Crystal & Case & Method & Remark & E(initial) − E(neutral DB) − E(H$_2$, gas) − E(hole at Si$_{0.5}$Ge$_{0.5}$ VBM) [eV] & Final-state energy minus the summed energies of the lone neutral dangling bond, gas-phase H$_2$ and a hole at the Si$_{0.5}$Ge$_{0.5}$ valence band edge [eV] \\
\hline
a Si dangling bond (backed by one Ge, one O and one Si) near the interface of SiO2 on Si0.5Ge0.5(001) strained to Si & 0.7 Å into the Si0.5Ge0.5 from interface 2, total charge +1, reaction: among the atoms of Si-H + H in a bond of the channel, a step that breaks Si-H and Si-H and forms Si-Si and H-H & HISS & one path at one site in one model; the H2 is bound to the site; the same calculation in HSE06 missed its lab check & -0.17 & 0.30 \\